Calculated properties

Within ωB97M-V//ωB97X-D3(BJ), gaseous YH2(OH) (name: dihydrido(hydroxo)yttrium) is found to have an Y 5s AO contribution to the excess-electron MO (optimized anion) of 32 %, an Y 4d AO contribution to the excess-electron MO (optimized anion) of 22 %, a H 1s AO contribution to the excess-electron MO (optimized anion) of 6 %, a fraction of the excess-electron orbital not spanned by the occupied free-atom shells at the anion equilibrium geometry of 40 % and an rms radius of the anion orbital holding the extra electron after geometry relaxation of 2.7 Å.

0.25 ML O(fcc)/Ir(111)-(2×2) was studied in PBEsol on r2SCAN+rVV10 geometries, where its work function equals 5.73 eV.

Within ωB97M-V//ωB97X-D3(BJ), the gas-phase dissociation MeNO2 → CH2NO2 + H (parent molecule: nitromethane) (remark: not checked against measurements) is found to have a bond dissociation energy at 0 K of 4.29 eV.

Within r2SCAN, P substituting for Si at the Σ3 (112)[1-10] symmetric tilt grain boundary in fluorite CoSi2 (substituting for Si 2.2 Å from the boundary plane, one solute atom per 1.04 nm²) (remark: not checked against measurements) is found to have a solute binding energy relative to a substitutional site in bulk CoSi2, negative if bound of 0.04 eV.

Within LAK on r2SCAN geometries, InGaZnO4 (R3m) with Sn on 6.25% of the In sites (7.7×10²⁰ cm⁻³) (crystal with Ga and Zn in separate layers, periodic array of neutral dopants, at the undoped r2SCAN lattice, no spin-orbit coupling) (remark: not checked against measurements) is found to have an EF relative to the CB edge (undoped host, rigid bands, equal number of added electrons) of 0.971 eV and a rigid-band density of states at the Fermi level of the undoped host at the same electron concentration of 1.5e+21 per eV per cm³.

the gas-phase oxidative addition Co(CH2CHCH2)(CO)2 + SiH4 → CoH(CH2CHCH2)(SiH3)(CO)2 was studied in ωB97X-D3(BJ) (remark: the bond is only partly broken in the product), where its Si···H distance for the cleaved bond in the product equals 1.87 Å, its Mayer bond order of the broken Si-H bond in the product equals 0.31, its distance between the newly bonded Co and Si atoms in the product equals 2.26 Å, its Co-Si Mayer BO (bond formed, product) equals 0.70, its distance between the newly bonded Co and H atoms in the product equals 1.50 Å and its Co-H Mayer BO (bond formed, product) equals 0.57.

a wurtzite AlN(0001) film sandwiched between two W(110) electrodes under short-circuit boundary conditions (8 cation planes thick, bcc W strained to fit the film, abrupt single-domain model, polarized from bottom to top, with one N moved from the film's outermost layer into the electrode at the top interface, one per 42 Å², neutral cell, planes counted from the interface that the polarization points away from) was studied in r2SCAN+rVV10 (remark: not checked against measurements), where its DOS(EF) of cation plane 1 equals 0.012 per eV per cation, its DOS(EF) of cation plane 2 equals 0.0010 per eV per cation, its DOS(EF) of cation plane 3 equals 0.00011 per eV per cation, its DOS(EF) of cation plane 4 equals 2.2e-05 per eV per cation, its DOS(EF) of cation plane 5 equals 6e-05 per eV per cation and its DOS(EF) of cation plane 6 equals 0.00078 per eV per cation.

the gas-phase reaction SCl2 → SCl + Cl was studied in PBE0-D3(BJ), where its interatomic distance from sulfur to the chlorine atom of the leaving ligand in the reactant equals 2.009 Å, its Σ(Wiberg-Mayer bond orders) to the leaving ligand equals 0.98, its reciprocal of the compliance constant of the bond that breaks equals 284 N/m, its net charge on the dissociating ligand in the undissociated reactant from Bader analysis equals -0.23 e and its electronic bond dissociation energy without fragment relaxation equals 264 kJ/mol.